Simulation summary

* RbH2AsO3Se (Cm): r²SCAN distance to the next valence band 0.00 eV